Crystal & Symmetry & Functional & VB1–VB2 splitting [eV] \\
\hline
In$_{3}$AsSe$_{3}$ & Cm & r²SCAN+rVV10 & 0.66 \\
TmAgP$_{2}$Se$_{6}$ & P-31c & r²SCAN+rVV10 & 0.00 \\
C$_{22}$H$_{24}$N$_{4}$O$_{4}$Zn & P-1 & r²SCAN+rVV10 & 0.12 \\
RbNaAuH$_{3}$ & P6$_{3}$/mmc & r2SCAN & 0.43 \\
Na$_{2}$InF$_{5}$ & Cmcm & r2SCAN & 0.06 \\
Na$_{2}$Mg$_{2}$(C$_{2}$O$_{4}$)$_{3}$·2H$_{2}$O & P2$_{1}$/c & r²SCAN+rVV10 & 0.00 \\
C9H14AgN3O5 & P-1 & r²SCAN+rVV10 & 0.40 \\
SrLaReN$_{4}$ & P2$_{1}$/m & r2SCAN & 0.02 \\
t-Se & - & r²SCAN+rVV10 & 0.26 \\
Rb$_{6}$BaCl$_{8}$ & Fm-3m & r²SCAN+rVV10 & 0.00 \\
Ca$_{5}$Ga$_{2}$P$_{6}$ & Pbam & r2SCAN & 0.00 \\
Ba2CaTe3 & Fddd & r²SCAN+rVV10 & 0.00 \\
FrCl$_{3}$ & Pnma & r²SCAN+rVV10 & 0.00 \\
LaNb7O12 & P21/c & r2SCAN & 0.12 \\
ordered LiSr$_{0.5}$Ca$_{0.5}$Bi & P-3m1 & r²SCAN+rVV10 & 0.29 \\
AgCl3 & R-3m & r²SCAN+rVV10 & 0.00 \\
Rb3SmCl6 & P2_1/c, #14 & r²SCAN+rVV10 & 0.00 \\
beta-K2SO4-type Cs$_{2}$SeO$_{4}$ & - & r2SCAN & 0.00 \\
Sr$_{3}$Al$_{2}$ZrO$_{8}$ & P-3m1 & r2SCAN & 0.00 \\
CsYP2Se5S2 & C2 & r²SCAN+rVV10 & 0.06 \\
La$_{2}$O$_{2}$(CO$_{3}$) & C2/c & r2SCAN & 0.00 \\
Ca$_{2}$MgMoO$_{6}$ & P2$_{1}$/c & r2SCAN & 0.00 \\
C$_{14}$H$_{24}$F$_{4}$N$_{4}$Ti & P-1 & r²SCAN+rVV10 & 0.15 \\
C$_{11}$H$_{16}$BNO$_{4}$ & P2$_{1}$ & r²SCAN+rVV10 & 0.00 \\